According to DD-PBE0 on HSE06 geometries, the Hᵢ–Y_Hf pair in HfSiO₄ [#141] (charge -1, spin 1/2, about C1 symmetry, nucleus: Hf with 8 O at 2.09 to 2.33 Å, 4.07 Å from the atom with the most spin) (remark: this charge is never the stable one) has a net spin on the atom (in its Voronoi cell) of 0.010 electrons.